| Crystal | Symmetry | System | Theory | Substitution energy [eV] |
|---|---|---|---|---|
| AgW4 | I4/m, no. 87 | Mg substitutional on Ag, 1 in 5 | HSE06 | -1.05 |